We ran r2SCAN on LaY2PdPt2Sn3 [Amm2] and found that its width of the hyperbolic region is 0.00 eV and its interband ε2 averaged over 800–2500 nm is 27.

We ran r2SCAN on Mg3Ni2Si3 [Cmcm] and found that its width of the hyperbolic region is 0.00 eV and its interband ε2 averaged over 800–2500 nm is 39.

We ran r²SCAN+rVV10 on InBi [P4/nmm] and found that its width of the hyperbolic region is 0.00 eV and its interband ε2 averaged over 800–2500 nm is 41.

We ran r2SCAN on HfZr2Pt2 [P4/mbm] and found that its width of the hyperbolic region is 0.00 eV and its interband ε2 averaged over 800–2500 nm is 49.

When Sr2Pd4SnGe3 [P-4m2] is calculated with r2SCAN, the width of the hyperbolic region is 0.00 eV and the interband ε2 averaged over 800–2500 nm is 38.

We ran r2SCAN on ordered ScIn1.5Al0.5 [Cmmm] and found that its width of the hyperbolic region is 0.00 eV and its interband ε2 averaged over 800–2500 nm is 39.

We ran r2SCAN on Ba3Au3Zn8 [C2/m] and found that its width of the hyperbolic region is 0.00 eV and its interband ε2 averaged over 800–2500 nm is 48.

When Na2CuSe2 [Cmc21] is calculated with r2SCAN, the width of the hyperbolic region is 0.36 eV and the interband ε2 averaged over 800–2500 nm is 6.4.

We ran r2SCAN on MgPdAl2 [Cmcm] and found that its width of the hyperbolic region is 0.00 eV and its interband ε2 averaged over 800–2500 nm is 37.

We ran r2SCAN on MgAgGa [I4mm] and found that its width of the hyperbolic region is 0.29 eV and its interband ε2 averaged over 800–2500 nm is 37.

When Mg3Ag12Ga [P4/mmm] is calculated with r2SCAN, the width of the hyperbolic region is 0.00 eV and the interband ε2 averaged over 800–2500 nm is 15.

We ran r2SCAN on Sc5Ni2As [I4/mcm] and found that its width of the hyperbolic region is 0.00 eV and its interband ε2 averaged over 800–2500 nm is 41.

When LaPt4Ga [Cmmm] is calculated with r2SCAN, the width of the hyperbolic region is 0.00 eV and the interband ε2 averaged over 800–2500 nm is 47.

When K3Zn2F9 [P-3m1] is calculated with r2SCAN, the width of the hyperbolic region is 0.00 eV and the interband ε2 averaged over 800–2500 nm is 4.8.

We ran r2SCAN on Ta5Rh [Cmmm] and found that its width of the hyperbolic region is 0.00 eV and its interband ε2 averaged over 800–2500 nm is 61.

We ran r2SCAN on Ti2ZnAl3 [Cmmm] and found that its width of the hyperbolic region is 0.00 eV and its interband ε2 averaged over 800–2500 nm is 32.